Computed values

GGA-PBEsol run on Mg3RuPd2Ge3 [P-62m] (remark: without LO-TO splitting) finished: ω_max(Γ) = 277 cm-1